Simulation summary

[r2SCAN+rVV10 shifted to the HSE06 gap] ordered RhTeI₀.₅Br₀.₅ (Cm, No. 8): refractive index at 589 nm for light polarized almost perpendicular to the bc plane = 3.77, n(589 nm) at 9° from c = 4.65, real part of the refractive index for E ∥ b at 589 nm = 4.94